First-principles data

formula; symmetry; theory; electron effective mass along a [m₀]; conduction-band effective mass normal to the (001) plane [m₀]; conduction-band effective mass along b [m₀]
GaVO3; #11; r2SCAN+U; 1.8; 8.4; 11